Calculated properties

Fe3Pd4Ni (I4/mmm, No. 139) was studied in BEEF-vdW, where its total magnetic moment per atom equals 1.37 μ_B/atom.
LaCu2GaSn (P4/nmm, No. 129) was studied in SevenNet-0 (machine-learned potential) (remark: without LO-TO splitting), where its highest Γ-point phonon frequency equals 190 cm-1.
The (10-11) surface plane of Cu7In6 (R-3m, No. 166) (13.3-Å-thick slab) was studied in GGA-PBEsol, where its electronic density of states near the Fermi level (within about 0.2 eV) equals 0.312 states/eV per atom.
Within GGA-PBEsol, Y3Au2Ag3 (P-62m) is found to have a bulk modulus B of 86 GPa.
Carbon substituting for arsenic (site 3 of 6) in In2GaAs3 (Pm, No. 6) (site fraction 1/12) was studied in r²SCAN, where its calculated energy of the lowest unoccupied state relative to the highest occupied state equals 0.000 eV.
Within r²SCAN, a neutral Ta-on-Mo antisite in a sheet of TaMoSe4 (36-atom cell) is found to have an electronic density of states near the Fermi level (within about 0.4 eV) of 0.444 states/eV per atom.
A freestanding sheet of LaH2Cl (R-3m, No. 166) (1L) was studied in r2SCAN+D3(BJ), where its effective mass of electrons equals 1.71 mₑ.
Within r²SCAN, Y3ScC2Se2 (P3m1) is found to have an atomic volume of 19.3 Å³/atom.